Calculated properties

Compound, Space group, Case, Method, Remark, Result
MoPt3 (100) surface, I4/mmm, 5.8 Å thick film, r²SCAN, -, vacuum work function 5.21 eV
Ca2Co4Ge3P, P4mm, -, GGA-PBEsol, -, density of states N(E) averaged over approximately EF ± 0.4 eV 0.598 states/eV per atom; spin polarization ratio near the Fermi energy 6.18 %; largest atomic spin magnetic moment 0.216 Bohr magnetons
TaSn3S4Se4, P2/m, "neutral Se vacancy (next to 3 Sn), 24-atom cell, from the pure elements", rVV10, -, E_form 1.29 eV
Ta2W3Si10 (001) surface, C2/m, 10.2 Å thick film, WC, doubtful: it includes the strain energy of another functional's geometry, specific surface energy 2.30 J m⁻²
NbNi2Al5 (100) surface, I4/mmm, 9.8 Å thick film, HISS, doubtful: it includes the strain energy of another functional's geometry, specific surface energy 1.94 J m⁻²
ThIrBi (110) surface, F-43m, 9.6 Å thick film, HSE, -, ionization potential (IP) 3.68 eV
TiRu2Si (110) surface, Fm-3m, 10.5 Å thick film, r2SCAN+SOC, -, vacuum work function 4.33 eV
MgPt3Ga3 (0001) surface, R-3, 11.5 Å thick film, r²SCAN, -, specific surface energy 1.10 J m⁻²
In2TaNbN4, P-6m2, "substitutional carbon on the nitrogen site (C_N) (next to 3 In and 3 Nb), 25% C doping", rev-vdW-DF2, -, density of states N(E) averaged over approximately EF ± 0.4 eV 0.369 states/eV per atom
Pd3In, Pm-3m, "substitutional beryllium on the palladium site (Be_Pd), 1 out of 24", r2SCAN+SOC, -, density of states N(E) averaged over approximately EF ± 0.4 eV 0.530 states/eV per atom
Ba5Ga (110) surface, P4/mmm, 5.8 Å thick film, r2SCAN+SOC, -, density of states N(E) averaged over approximately EF ± 0.2 eV 1.522 states/eV per atom
Ta3Si5C8, Pm, "substitutional boron on the silicon site (B_Si) (site 3 of 5), 1 out of 10", r²SCAN, -, lattice parameter a 5.600 Å; unit-cell parameter b 3.147 Å; unit-cell parameter c 10.50 Å; average distance from the dopant site to its 4 nearest neighbors 1.744 Å; per-atom volume change ΔV/V0 -2.325 %
PtSbAs, P213, -, HSE, -, computed widest gap in the density of states around EF 0.329 eV; computed energy of the lowest unoccupied state relative to the highest occupied state 0.329 eV
BaPdP (100) surface, I41md, 4.4 Å thick film, MACE-MPA-0 (machine-learned potential), -, specific surface energy 0.68 J m⁻²
Ta2NbVN4, P-6m2, -, GGA-PBEsol, -, cell volume per atom 10.1 Å³/atom
WO2, Fm-3m, -, vdW-DF3-opt2, -, density of states N(E) averaged over approximately EF ± 0.2 eV 1.474 states/eV per atom; average Fermi velocity 2.021 10⁵ m/s
SnGe2Si5, Amm2, "substitutional lead on the tin site (Pb_Sn), 1 out of 4", DFT-LDA, -, computed energy of the lowest unoccupied state relative to the highest occupied state 0.000 eV
ThNiAl, P-62m, "(10-10) surface, 18.0 Å film", rVV10, -, density of states N(E) averaged over approximately EF ± 0.2 eV 0.618 states/eV per atom
PbFCl-type EuOCl, P4/nmm, "neutral Li interstitial, 24-atom cell", HSE, -, total spin moment ms of the cell 49 Bohr magnetons; largest atomic spin magnetic moment 6.061 Bohr magnetons
RbKHgTe, F-43m, -, DD-r2SCANH, -, computed widest gap in the density of states around EF 2.982 eV; computed energy of the lowest unoccupied state relative to the highest occupied state 2.982 eV
Rh3PtAl4, P4/mmm, "neutral platinum monovacancy (V_Pt), relative to the pure elements, supercell of 32 atoms", r2SCAN+SOC, -, E_form 1.49 eV
SrMnRhGe2, -, "(100) thin film, with a thickness of about 8 Å", HSE, -, density of states N(E) averaged over approximately EF ± 0.2 eV 0.362 states/eV per atom; spin polarization ratio near the Fermi energy 13.66 %; largest atomic spin magnetic moment 3.983 Bohr magnetons
Hf3Al2, -, "(100) film, about 11 Å thick, with Sn for the outermost Al", r²SCAN, -, vacuum work function 3.96 eV
delafossite PdCoO2, R-3m, "Na substituting for Co, 1 in 7", GGA-PBEsol, -, substitution energy E_sub 0.83 eV